Computed values

According to harmonic transition-state theory on optB88-vdW//rev-vdW-DF2, the reaction CH3OH* → CH3* + OH* on Rh(211) precovered with 1.7 hfac per nm² (1.78 nm² cell, hfac: hexafluoroacetylacetonate) (remark: the same calculation in rev-vdW-DF2 missed its lab check on clean surfaces' barriers; the layer has a lower arrangement that the search missed; the search may have missed a lower arrangement of the layer) has a log10(kf/s⁻¹) at 200 °C of -1.6, a log10(kf/s⁻¹) at 300 °C of 1.1, a log10(kf/s⁻¹) at 400 °C of 2.9 and a log₁₀(k_−1/s⁻¹), reverse step, per site with θ = 1 for each reacting adsorbate, T = 300 °C of -4.5.
According to harmonic transition-state theory on r²SCAN+rVV10//rev-vdW-DF2, the reaction Ir(EtCp)(CO)2* + O* → Ir(cyclo[C(CHCH3)CHCHCHCH])(CO)2* + OH* on Ir(111) precovered with 7.4 O per nm² (supercell area of 1.61 nm²) (remark: the same calculation in rev-vdW-DF2 missed its lab check on clean surfaces' barriers; may be too fast, as any rise to the separated fragments isn't counted) has a base-10 logarithm of the per-site forward rate constant in s⁻¹ at 200 °C and unit coverages of 2.1, a base-10 logarithm of the per-site forward rate constant in s⁻¹ at 300 °C and unit coverages of 3.9 and a base-10 logarithm of the per-site forward rate constant in s⁻¹ at 400 °C and unit coverages of 5.3.